[r2SCAN meta-GGA] SrCuF4 (I4/mcm): phonon cutoff frequency = 552 1/cm, highest Γ-point LO phonon wavenumber = 552 1/cm, average phonon frequency = 246 1/cm, Debye temperature ΘD based on the mean phonon frequency ⟨ω⟩ = 472 K, maximum phonon gap = 62 1/cm, ZPE = 45.8 meV atom⁻¹
[r2SCAN meta-GGA] MgV2O6 (C2/c): phonon cutoff frequency = 1054 1/cm, highest Γ-point LO phonon wavenumber = 1053 1/cm, average phonon frequency = 415 1/cm, Debye temperature ΘD based on the mean phonon frequency ⟨ω⟩ = 797 K, maximum phonon gap = 60 1/cm, ZPE = 77.2 meV atom⁻¹
[r2SCAN meta-GGA] Tl3AsO4 (P63): phonon cutoff frequency = 811 1/cm, highest Γ-point LO phonon wavenumber = 811 1/cm, average phonon frequency = 260 1/cm, Debye temperature ΘD based on the mean phonon frequency ⟨ω⟩ = 499 K, maximum phonon gap = 288 1/cm, ZPE = 48.4 meV atom⁻¹
[r2SCAN+rVV10] TiCl4 (P21/c): phonon cutoff frequency = 519 1/cm, highest Γ-point LO phonon wavenumber = 519 1/cm, average phonon frequency = 189 1/cm, Debye temperature ΘD based on the mean phonon frequency ⟨ω⟩ = 363 K, maximum phonon gap = 239 1/cm, ZPE = 35.2 meV atom⁻¹